{"formula": "Pd6ScZr", "sg": "P4/mmm", "xc": "PBEsol", "lowest optical phonon at the zone centre (negative if imaginary) [cm⁻¹]": 94.20, "resistivity from phonons at 300 K (in the basal plane) [μΩ cm]": 8.033, "resistivity from phonons at 300 K (along c) [μΩ cm]": 9.624, "electron-phonon coupling constant λ": 0.121, "electrons' mean free path at 300 K [nm]": 37.38}
{"formula": "Li2MgSiTe4", "sg": "I-42m", "xc": "r2SCAN", "lowest optical phonon at the zone centre (negative if imaginary) [cm⁻¹]": 51.06}
{"formula": "AgCu3La2", "sg": "Pmm2", "xc": "r2SCAN", "formation energy [eV/atom]": -0.2}
{"formula": "ordered Sc0.75In0.25N", "sg": "I4/mmm", "case": "-1% uniaxial strain along [001]", "xc": "r2SCAN", "lattice constant a [Å]": 4.559, "lattice constant c [Å]": 9.032, "density [g/cm³]": 5.408, "mean distance to the nearest neighbour [Å]": 2.234, "shortest distance from Sc to its first shell of neighbours [Å]": 2.186, "longest distance from Sc to its first shell of neighbours [Å]": 2.281}
{"formula": "C3Si2Ta", "sg": "P3m1", "xc": "LAK", "density of states within about 0.2 eV of the Fermi level [states/eV per atom]": 0.316}
{"formula": "Co4CuY5", "sg": "P4/mmm", "xc": "PBEsol", "transverse speed of sound in a polycrystal [km/s]": 2.507, "elastic Debye temperature [K]": 316.3}
{"formula": "Ga2Al3N5", "sg": "Imm2", "xc": "r2SCAN+rVV10", "remark": "doubtful: it includes the strain energy of another functional's geometry", "formation energy [eV/atom]": -1.3}
{"formula": "BaGe6Pt2Sr", "sg": "Amm2", "case": "-1.5% uniaxial strain along [001]", "xc": "r2SCAN", "lattice constant a [Å]": 6.457, "lattice constant b [Å]": 6.502, "lattice constant c [Å]": 10.01, "density [g/cm³]": 8.301, "mean distance to the nearest neighbour [Å]": 2.678, "shortest distance from Ge to its first shell of neighbours [Å]": 2.491}
{"formula": "AuNbTa", "sg": "P4/nmm", "xc": "PBEsol", "bulk modulus [GPa]": 206}
{"formula": "WH", "sg": "P63/mmc", "case": "-4.5% biaxial strain in the (0001) plane, other dimensions held", "xc": "r2SCAN", "mean distance to the nearest neighbour [Å]": 2.001, "shortest distance from W to its first shell of neighbours [Å]": 2.001, "longest distance from W to its first shell of neighbours [Å]": 2.001}
{"formula": "BeCd3Se2Te2", "sg": "C2", "xc": "LDA", "remark": "doubtful: it includes the strain energy of another functional's geometry", "energy of mixing from Be2SeTe and Cd2SeTe in the I-42d structure [meV/atom]": 14.64}
{"formula": "Y2ScInN4", "sg": "Cmmm", "xc": "PBEsol", "remark": "doubtful", "mean electronic relative permittivity": 10.38, "long-wavelength refractive index (mean over directions)": 3.222}
{"formula": "ordered TiS0.5Se1.5", "sg": "Pm", "case": "+3% uniaxial strain along [100]", "xc": "HSE06+D3(BJ)", "volume [Å³/atom]": 20}
{"formula": "Co3MgC", "sg": "Pm-3m", "case": "on the lattice of Co3ZnC", "xc": "LDA", "theoretical band gap [eV]": 0.0}
{"formula": "stannite Cu2MnSnSe4", "sg": "I-42m", "case": "+2% biaxial strain in the (001) plane", "xc": "PBEsol", "volume [Å³/atom]": 23}
{"formula": "HfPtS4", "sg": "P-3m1", "case": "+2% biaxial strain in the (0001) plane", "xc": "LDA", "theoretical band gap [eV]": 0.3}